CaZrSi2, (010) surface slab, with a thickness of about 8 Å, orientation given in the ordered crystal's own axes
functional: revPBE
DOS at EF: 0.826 states/eV per atom

Be5Zr (P6/mmm)
functional: LDA
D(E) averaged from about 0.4 eV below to about 0.4 eV above EF: 0.247 states/eV per atom

Ca3Au (Pnma)
functional: r²SCAN
remark: doubtful: it includes the strain energy of another functional's geometry
formation enthalpy: -0.50 eV per atom

AlN (P-6m2), sheet, 2 layers
functional: HSE06@PBE
remark: doubtful
ionisation energy: 6.45 eV
measured: AlN (P63mc): ionisation energy = 9.5 eV (air-exposed epitaxial film, unchanged after sputter and anneal, synchrotron ARUPS)

NbWS2Se2 (P-6m2), F dopant on a S site (F_S), 1 out of 8
functional: r²SCAN+D3(BJ)
substitution energy: -2.23 eV

MoNi, (001) surface slab, film thickness ca. 11 Å, Miller indices {001} referred to the underlying tetragonal lattice
functional: GGA-PBE
lattice parameter a: 3.140 Å
mean nearest-neighbor separation: 2.514 Å
vertical distance between the top and bottom atoms: 9.223 Å

CrCo3S4Br4, 2D slab
functional: r²SCAN
remark: doubtful: it includes the strain energy of another functional's geometry
formation enthalpy: -0.68 eV per atom

Ge3Si3N8 (P-6)
functional: r²SCAN
lattice parameter a: 7.823 Å
c lattice constant: 2.990 Å